First-principles data

tetragonal PdRh4Ru (#123)
functional: DFT (r2SCAN)
site-projected magnetic moment of Ru: -0.11 μB
site-projected magnetic moment of Pd: 0.18 μB

trigonal PuPtAcO6 (#163)
functional: DFT (r2SCAN)
site-projected magnetic moment of Pu: 2.86 μB
site-projected magnetic moment of O: -0.05 μB

trigonal TaTi2Ba3O9 (#164)
functional: r²SCAN+U
site-projected magnetic moment of Ti: 0.35 μB
site-projected magnetic moment of Ta: 0.05 μB

cubic PtYSr2O6 (#225)
functional: DFT (r2SCAN)
site-projected magnetic moment of Pt: 0.35 μB
site-projected magnetic moment of O: 0.09 μB

tetragonal MnCuI4 (#82)
functional: r²SCAN+U+rVV10
site-projected magnetic moment of Cu: -0.28 μB
site-projected magnetic moment of Mn: 4.45 μB
site-projected magnetic moment of I: -0.08 μB

trigonal CoTlSbCl6 (#149)
functional: r²SCAN+U+rVV10
site-projected magnetic moment of Co: 2.68 μB
site-projected magnetic moment of Cl: 0.03 μB

cubic CeLiRb2I6 (#225)
functional: r²SCAN+U
site-projected magnetic moment of Ce: 1.02 μB

orthorhombic PtNi4Fe3 (#51)
functional: DFT (r2SCAN)
site-projected magnetic moment of Pt: 0.37 μB

Tl2NpBr2Cl4 (C2/m)
functional: r²SCAN+U
site-projected magnetic moment of Np: 2.89 μB

orthorhombic GdRb5O4 (#59)
functional: r²SCAN+rVV10
site-projected magnetic moment of Gd: 6.81 μB

K6ZnF12 (R-3)
functional: DFT (r2SCAN)
site-projected magnetic moment of Zn: 0.27 μB

Mn2Pd9Sb (P4/mmm)
functional: DFT (r2SCAN)
site-projected magnetic moment of Mn: 4.18 μB